A surface Zr atom (bonded to 6 O; 0.9 Å below the adsorbate-free surface's top heavy atom) beside reacted SiMe3Cl (split into C3H9Si (on O) and Cl (on Zr)) on pristine monoclinic ZrO₂(001) (coverage = 0.93/nm2) was studied in r2SCAN on r2SCAN+rVV10 geometries (remark: the surface is metastable, as it has a lower form; other products may be lower), where its ground-state Bader charge of Zr equals 2.64 e and its net Bader charge of the core-ionized zirconium atom, core-hole charge included equals 2.69 e.